Computed values

Q: What does r2SCAN give for the (100) surface of Ag2Cu5 in I4/mmm (5.5 Å film)?
A: The electronic density of states near the Fermi level (within about 0.2 eV) is 0.314 states/eV per atom.

Q: What does PBEsol give for the (11-20) surface of YNi4Ga2Al in R-3m (4.0 Å film)?
A: The electronic density of states near the Fermi level (within about 0.2 eV) is 0.748 states/eV per atom.